Computed values

rev-vdW-DF2//r2SCAN+rVV10 run on amorphous HfO2 with 6.7 OH per nm², reaction O-H* + HfCp(OMe)3 → O-Hf(OMe)3* + CpH (HfCp(OMe)3 = (cyclopentadienyl)trimethoxohafnium) at a full inhibitor layer of aniline (bound by aniline + OH* → C6H6N* + H2O; 4.2 per nm²), less one molecule per cell,, 1.19 nm² cell (remark: not checked against measurements; one patch of a glass that a learned potential made) finished: energy of the adsorbed products relative to the separated reactants = -0.28 eV, reaction energy including product desorption, relative to the separated reactants = -0.31 eV